DFT results

Cs₂PuCl₆ (dicesium hexachloroplutonate) (P-3m1, trigonal) (ε_biax = +1.6% in the (11-20) plane) was studied in LDA+U, where its net magnetic moment equals 0.44 μB per atom.